r²SCAN predicts that Al$_4$Cu [R$\bar{3}$m] has a theoretical density of 3.815 g/cm3, an average distance from each atom to its closest neighbor of 2.669 Å, a lattice parameter along the a axis of 2.799 Å, a unit cell dimension c of 33.00 Å and a ⟨d$_{NN}$⟩ (Cu site, 6-fold coordination) of 2.582 Å.
r²SCAN predicts that PdRuHf$_2$ [Fm$\bar{3}$m] has a theoretical density of 13.41 g/cm3, an average distance from each atom to its closest neighbor of 2.832 Å, a lattice parameter along the a axis of 6.540 Å and a ⟨d$_{NN}$⟩ (Hf site, 8-fold coordination) of 2.832 Å.
r²SCAN gives FeZn5 [R32] (remark: not the ground state) a theoretical density of 7.775 g/cm3, an average distance from each atom to its closest neighbor of 2.651 Å, a lattice parameter along the a axis of 4.663 Å, a unit cell dimension c of 13.02 Å and a ⟨d$_{NN}$⟩ (Fe site, 12-fold coordination) of 2.673 Å.
r²SCAN gives NiVBaAs$_2$ [I$\bar{4}$m2] a theoretical density of 6.206 g/cm3, an average distance from each atom to its closest neighbor of 2.624 Å, a lattice parameter along the a axis of 4.014 Å, a unit cell dimension c of 13.18 Å and a ⟨d$_{NN}$⟩ (As site, 4-fold coordination) of 2.419 Å.